DFT results

GGA-PBEsol gives Cd$_{3}$Zn$_{2}$Te$_{5}$ in I-4m2, no. 119 a volume of 32 Å³/atom.
AM05 predicts that Na$_{3}$Ag$_{2}$AuF$_{6}$ in C2/m, no. 12 has a volume of 16 Å³/atom.
LDA gives La$_{4}$PAsSb$_{2}$ in P2/m, no. 10 a volume of 30 Å³/atom.
PET-MAD-S 1.6 (machine-learned potential) gives Fr2NbSeICl4 in I4mm a volume of 34 Å³/atom.
rigid-ion Morse (force field) predicts that MgZn$_{2}$O$_{3}$ in P3m1, no. 156 (+1% (0001) biaxial strain) has a volume of 12 Å³/atom.
HSE06 gives Sc$_{2}$CoAg in P4/mmm, no. 123 (external pressure of 6 GPa) a volume of 17 Å³/atom.
MS-PBEl gives Ca5NbO6 in C2/m a volume of 14 Å³/atom.
GGA-PBEsol gives B2NP in P-4m2 (-1% uniaxial strain along [001]) a volume of 9 Å³/atom.
PET-OMat-S (machine-learned potential) gives Ir$_{2}$PtNi in I-4m2, no. 119 (-0.75% (001) biaxial strain) a volume of 14 Å³/atom.
PET-OMat-S (machine-learned potential) gives YNi$_{2}$Al in P4/mmm, no. 123 a volume of 16 Å³/atom.
r²SCAN+rVV10 gives FeCuC5N6O in I4mm a volume of 19 Å³/atom.
PET-OMat-S (machine-learned potential) predicts that Sr$_{2}$Ir in Fm-3m, no. 225 has a volume of 32 Å³/atom.